First-principles data

Compound & Case & Functional & Remark & Calculated bandgap (counting any defect levels) [eV] \\
\hline
ZrO$_{2}$ in the tetragonal P42/nmc structure with Bi replacing 6.25% of the cations, charge-balanced by vacancies on 1.56% of the O sites & stress-free, one quasi-random Zr30Bi2O63 cell & r²SCAN & not checked against measurements; the tetragonal cell is distorted, and is tetragonal only on average & 3.74 \\